Task: estimate the PET-OMAD-S (machine-learned potential) result for osmium diselenide (Pa-3).
Answer: ν_H 0.244, v_L (polycrystal) 5.126 km s⁻¹, polycrystalline shear wave velocity 2.982 km s⁻¹ and Debye temperature from elastic constants 380.0 K

Q: What does PBEsol give for K2TeSOF4 (Cm) (remark: without LO-TO splitting)?
A: The highest phonon wavenumber at q = 0 (without LO–TO splitting) is 788 1/cm.

Task: estimate the PBEsol result for β-diniobium nitride.
Answer: atomic volume 13.2 A^3/atom

Q: What does rVV10 give for YSbSe4 (P-1) (under 0.5 GPa)?
A: The minimum optical phonon frequency ω_min at the Γ point (imaginary modes negative) is 40.23 1/cm.